First-principles data

Y-Zn-In compound Y8Zn2In (space group C2/m), (110)-oriented surface, thickness t = 9.6 Å
functional: r2SCAN
computed band gap: 0.00 eV

Zr6NbMoC8 (space group C2/m), neutral Zr vacancy (site 2 of 3), 48-atom cell, from the pure elements
functional: PET-MAD-S 1.6 (machine-learned potential)
formation energy: 8.85 eV

Ca-Ag-Cu compound CaAgCu4 (space group F-43m), Hf_Ca defect, site fraction 1/4
functional: r2SCAN
density of states within about 0.4 eV of the Fermi level: 0.448 states/eV per atom

ordered GeS0.5Te0.5 (space group P2_1/m), (110)-oriented surface, thickness t = 6.6 Å
functional: LDA
remark: doubtful: it includes the strain energy of another functional's geometry
surface energy: 0.38 J/m2

V-Mn-Al compound V3Mn2Al2 (space group R-3m), Mn_Al^× defect, calculated in a cell of 28 atoms
functional: r2SCAN+rVV10
remark: doubtful
density of states within about 0.4 eV of the Fermi level: 0.623 states/eV per atom
largest spin moment on one atom: 3.284 μB

Ba-Ir-In compound BaIrIn4 (space group Pmma), Pb_In defect (next to 2 Ir), site fraction 1/16
functional: PBEsol
substitution energy: 0.66 eV

scandium titanium tantalum oxide ScTiTaO6 (space group P4_2nm), (100)-oriented surface, thickness t = 9.4 Å
functional: GAM
computed smallest direct gap: 2.705 eV

MgCu2SiSSe3 (space group Cm)
functional: PBEsol
remark: doubtful
mean electronic relative permittivity: 8.124
long-wavelength refractive index (mean over directions): 2.850

calcium lanthanum copper telluride CaLaCuTe3 (space group P2_1/m), (001)-oriented surface, thickness t = 9.6 Å
functional: vdW-DF
ionization energy: 4.54 eV

Zn2Sn2SiGeO10 (space group C2)
functional: rigid-ion Morse (force field)
volume: 12.7 Å³/atom

Fe-Ni compound Fe5Ni7 (space group C2/m)
functional: EAM (force field)
bulk modulus: 146 GPa

Ca-Rh-Pd compound Ca4RhPd3 (space group P4/mmm), Pd_Rh^× defect, calculated in a cell of 32 atoms
functional: OFR2
density of states within about 0.4 eV of the Fermi level: 0.393 states/eV per atom

Ta5W4Pt (space group P4/mmm)
functional: HSE06
density of states within about 0.2 eV of the Fermi level: 0.519 states/eV per atom

Ti3VSi2Ge2 (space group Pmmm), v_Ti^× defect (site 3 of 3), calculated in a cell of 32 atoms
functional: HSE06
density of states within about 0.4 eV of the Fermi level: 0.417 states/eV per atom

Cs2KRbTeSe5 (space group Cm)
functional: r2SCANh
computed band gap: 1.70 eV

rubidium silver bromide RbAgBr3 (space group I4/m), O_i^× defect, 30-atom cell, chemical potentials of the pure elements
functional: r2SCAN
formation energy: 0.94 eV

CaAgAuGeS4 (space group C2)
functional: r2SCAN
mean electron effective mass: 0.32 m_e

Nb-Pd-In compound Nb12Pd3In (space group Pmmm), V_Nb^× defect (site 1 of 5), calculated in a cell of 32 atoms
functional: r2SCAN
density of states within about 0.4 eV of the Fermi level: 0.988 states/eV per atom

Co-Ni compound Co2Ni7 (space group P-31m), (11-20)-oriented surface, thickness t = 4.2 Å
functional: r2SCAN
work function: 4.58 eV

Mg-Au-Ga compound Mg5Au6Ga (space group C2/m), Ga_Mg^× defect (next to 8 Au), 24-atom cell, chemical potentials of the pure elements
functional: r2SCAN
formation energy: 1.16 eV

Nb-W-Mo compound NbWMo2 (space group F-43m), (110)-oriented surface, thickness t = 6.7 Å
functional: HISS
density of states within about 0.2 eV of the Fermi level: 0.812 states/eV per atom

TiAu5Zn4 (space group P4/mmm)
functional: PBEsol
volume: 15.6 Å³/atom

thallium indium sulfide Tl5InS4 (space group C2/m), two-dimensional crystal, 2-layer stack
functional: r2SCAN+rVV10
cleavage energy: 0.43 J/m2

Al3PAs2 (space group Imm2), (010)-oriented surface, thickness t = 11.9 Å
functional: TPSS
ionization energy: 5.50 eV

KCN (space group Cc), (010) surface, 4.4 Å film
functional: HSE12
electron affinity: 0.62 eV

ordered Sn0.125Ge0.75Si0.125 (space group R3), V_Sn^× defect, 32-atom cell, chemical potentials of the pure elements
functional: PBEsol
formation energy: 1.45 eV

Y2Pd3ZnSi4 (space group P-4m2), Cu substituting for Pd (5-fold site), 1 in 12
functional: PET-OMat-S (machine-learned potential)
substitution energy: 0.95 eV

Hf3W3C4Si2 (space group P3m1), Nb_Hf defect (site 2 of 3), 11.1% Nb substitution
functional: MS-B86bl
remark: doubtful: the cells may differ in a second way, such as a distortion that only some of them made, so their differences needn't come from the stated change
density of states within about 0.4 eV of the Fermi level: 0.370 states/eV per atom

Ti-Ir-Ni-Ga compound Ti3Ir2NiGa3 (space group P-62m)
functional: MACE-MPA-0 (machine-learned potential)
formation energy: -0.74 eV/atom

barium gold gallium germanide BaAu2GaGe (space group P4/nmm), (100)-oriented surface, thickness t = 6.9 Å
functional: PBEsol
density of states within about 0.2 eV of the Fermi level: 0.654 states/eV per atom

scandium tungsten nitride ScWN3 (space group P2_1/m)
functional: TM
remark: doubtful: it includes the strain energy of another functional's geometry
formation energy: -0.94 eV/atom

manganese iron germanide MnFe2Ge (space group I4/mmm)
functional: PBEsol
longitudinal speed of sound in a polycrystal: 6.039 km/s
transverse speed of sound in a polycrystal: 2.647 km/s
elastic Debye temperature: 399.4 K